Computed values

formula; space group; system; functional; result
TiSi4C5; I-4m2; -; HSE06; computed E_g 1.79 eV
rhombohedral Ga3Al2P4Sb; R3m; -; SevenNet-l3i5 (machine-learned potential); "G_VRH 34.52 GPa; Young's modulus (Voigt–Reuss–Hill average) 88.77 GPa; elastic tensor component C11 122.2 GPa; elastic tensor component C12 46.95 GPa; elastic tensor component C13 38.84 GPa; elastic tensor component C33 127.7 GPa"
tetragonal NOClF4; I4cm; -; HSE06+D3; volume per atom 14.3 Å3/atom
rhombohedral HgCd4S3Te2; R3m; +6.75% shear strain between [11-20] and [1-100]; r2SCAN+D4+SOC; computed E_g 0.00 eV